Computed values

clean (0001) surface of ruthenium, Cl atom (bonded to 3 Ru of the surface; one of 2 alike) of reacted InCl3 (split into ClIn (on Ru) and 2 × Cl (on Ru)), surface coverage 0.99 nm⁻²
functional: r2SCAN ΔSCF on r2SCAN+rVV10 geometries
remark: its lab check passed, but had no case like this; other products may be lower
core-level Cl 2p3/2 binding energy (from the Fermi level, calibrated to one measured line): 198.84 eV

bare AlN (10-10) substrate, Cl atom (in AlCl2; bonded to Al, and to Al of the surface) of reacted AlCl3 (split into AlCl2 (on Al and N) and Cl (on Al)), surface coverage 1.08 nm⁻²
functional: PBEsol ΔSCF on r2SCAN+rVV10 geometries
remark: its lab check passed, but had no case like this; other products may be lower
core-level Cl 2p3/2 binding energy (from the vacuum level of the adsorbate-free surface, calibrated to one measured line): 205.14 eV

clean Si(100)-p(2×2) with buckled dimers, Cl atom (bonded to Si of the surface) of reacted BCl3 (split into BCl2 (on Si) and Cl (on Si)), surface coverage 0.85 nm⁻²
functional: r2SCAN ΔSCF on r2SCAN+rVV10 geometries
remark: its lab check passed, but had no case like this; other products may be lower
core-level Cl 2p3/2 binding energy (from the vacuum level of the adsorbate-free surface, calibrated to one measured line): 204.02 eV

β-Si3N4(0001) slab terminated by 6.0 NH2 and 6.0 NH per square nanometer of surface, Cl atom (in AlCl2H5HfN3; bonded to Al) of the adsorbed product of the step Hf-N-H* + AlCl3 → Hf-N-AlCl2* + HCl (earlier: HfCl4 binds at N-H and loses Cl as HCl, then NH3 replaces the grafted group's Cl with NH2, releasing HCl (three times)), surface coverage 0.67 nm⁻²
functional: r2SCAN ΔSCF on r2SCAN+rVV10 geometries
remark: its lab check passed, but had no case like this; the product may have lower forms
core-level Cl 2p3/2 binding energy (from the vacuum level of the adsorbate-free surface, calibrated to one measured line): 202.58 eV

clean (110) surface of molybdenum, Cl atom (bonded to Si) of intact adsorbed SiH2Cl2, surface coverage 0.89 nm⁻²
functional: PBEsol ΔSCF on r2SCAN+rVV10 geometries
remark: its lab check passed, but had no case like this; at best metastable, as a reacted form is lower
core-level Cl 2p3/2 binding energy (from the Fermi level, calibrated to one measured line): 199.10 eV

clean monoclinic HfO2(-111) slab, Cl atom (bonded to 2 Hf of the surface) of reacted SiCl4 (split into Cl3Si (on Hf and O) and Cl (on Hf)), surface coverage 0.76 nm⁻²
functional: r2SCAN ΔSCF on r2SCAN+rVV10 geometries
remark: its lab check passed, but had no case like this; other products may be lower
core-level Cl 2p3/2 binding energy (from the vacuum level of the adsorbate-free surface, calibrated to one measured line): 203.48 eV

dehydrated amorphous SiO2 with strained, exposed Si sites and 1.4 free OH/nm², Cl atom (bonded to Al, and to Si of the surface) of intact adsorbed AlMe2Cl, surface coverage 0.69 nm⁻²
functional: PBEsol ΔSCF on r2SCAN+rVV10 geometries
remark: its lab check passed, but had no case like this; one small patch, and a learned potential made the glass; the surface is metastable, as it has a lower form; at best metastable, as a reacted form is lower
core-level Cl 2p3/2 binding energy (from the vacuum level of the adsorbate-free surface, calibrated to one measured line): 206.38 eV

bare bixbyite Y2O3(111), Cl atom (in ClMoO2; bonded to Mo, and to Y of the surface) of reacted MoO2Cl2 (split into ClMoO2 (on O and Y) and Cl (on Y)), coverage 0.52 per nm²
functional: r2SCAN ΔSCF on r2SCAN+rVV10 geometries
remark: its lab check passed, but had no case like this; other products may be lower
core-level Cl 2p3/2 binding energy (from the vacuum level of the adsorbate-free surface, calibrated to one measured line): 203.34 eV

bare TiN (100) substrate, Cl atom (bonded to Al, and to Ti of the surface; one of 3 alike) of intact adsorbed AlCl3, surface coverage 0.86 nm⁻²
functional: RPBE ΔSCF on r2SCAN+rVV10 geometries
remark: its lab check passed, but had no case like this
core-level Cl 2p3/2 binding energy (from the Fermi level, calibrated to one measured line): 200.28 eV

am-Al2O3 with a surface OH concentration of 7.2 per nm², Cl atom (bonded to Ge; Cl-Ge 2.23 Å) of intact adsorbed GeCl4, surface coverage 0.90 nm⁻²
functional: PBEsol ΔSCF on r2SCAN+rVV10 geometries
remark: its lab check passed, but had no case like this; one small patch, and a learned potential made the glass; the surface is metastable, as it has a lower form; a bond of the surface opens
core-level Cl 2p3/2 binding energy (from the vacuum level of the adsorbate-free surface, calibrated to one measured line): 203.73 eV

clean NiSi(010) surface (indexed in Pnma with b as the shortest axis), Cl atom (bonded to Si, and to Ni of the surface; one of 2 alike) of intact adsorbed SiHCl3, surface coverage 0.89 nm⁻²
functional: RPBE ΔSCF on r2SCAN+rVV10 geometries
remark: its lab check passed, but had no case like this; the thin slab distorts; the surface is metastable, as it has a lower form; at best metastable, as a reacted form is lower
core-level Cl 2p3/2 binding energy (from the Fermi level, calibrated to one measured line): 198.55 eV

bare Ir(111), Cl atom (in BCl2; bonded to B) of reacted BCl3 (split into BCl2 (on Ir) and Cl (on Ir)), coverage 0.98 per nm²
functional: r2SCAN ΔSCF on r2SCAN+rVV10 geometries
remark: its lab check passed, but had no case like this; other products may be lower
core-level Cl 2p3/2 binding energy (from the Fermi level, calibrated to one measured line): 199.17 eV

clean (111) surface of copper, Cl atom (bonded to As; one of 2 alike) of intact adsorbed AsCl3, surface coverage 1.14 nm⁻²
functional: r2SCAN ΔSCF on r2SCAN+rVV10 geometries
remark: its lab check passed, but had no case like this; at best metastable, as a reacted form is lower
core-level Cl 2p3/2 binding energy (from the Fermi level, calibrated to one measured line): 198.30 eV

clean (110) surface of tungsten, Cl atom (bonded to 3 W of the surface; one of 2 alike) of the adsorbed product of the step MoO2Cl* → MoO2* + Cl* (earlier: MoO2Cl2 dissociates at its bond to Cl), surface coverage 0.88 nm⁻²
functional: r2SCAN ΔSCF on r2SCAN+rVV10 geometries
remark: its lab check passed, but had no case like this; the product may have lower forms
core-level Cl 2p3/2 binding energy (from the Fermi level, calibrated to one measured line): 199.63 eV

hydroxylated (-111) face of monoclinic-phase ZrO2 bearing 4.5 bridging OH groups per square nanometer, Cl atom (in ClMoO2; bonded to Mo) of the adsorbed product of the step O-H* + MoO2Cl2 → O-MoO2Cl* + HCl, surface coverage 0.75 nm⁻²
functional: PBEsol ΔSCF on r2SCAN+rVV10 geometries
remark: its lab check passed, but had no case like this; the product may have lower forms
core-level Cl 2p3/2 binding energy (from the vacuum level of the adsorbate-free surface, calibrated to one measured line): 203.92 eV

MgO(111) after surface hydroxylation, with 13.1 OH/nm² in bridging positions, Cl atom (bonded to Al; accepting 2 H bonds from O) of intact adsorbed AlMe2Cl, surface coverage 1.09 nm⁻²
functional: HSE06 ΔSCF on r2SCAN+rVV10 geometries
remark: its lab check passed, but had no case like this
core-level Cl 2p3/2 binding energy (from the vacuum level of the adsorbate-free surface, calibrated to one measured line): 201.73 eV